Formula & Symmetry & System & Functional & Electronic density of states near the Fermi level (within about 0.4 eV) [states/eV per atom] \\
\hline
intermetallic RhPtCu6 & P4/mmm, No. 123 & nickel at the rhodium position, 1 in 4 & DFT-HSE06 & 0.382 \\